DFT results

At the LAK on r2SCAN geometries level, an O atom (bonded to 2 Ga and 1 Zn; 3.66 Å from the defect) at interstitial H (charge +1; as a hydroxyl; nearest metals Zn at 2.5 Å, In at 2.6 Å, In at 2.6 Å, In at 2.7 Å and Ga at 2.9 Å) in amorphous InGaZnO4 of low density (5.53 g/cm³) (remark: such values missed their lab check; a learned potential made the glass) shows a ¹⁷O quadrupolar coupling constant C_Q of 5.43 MHz.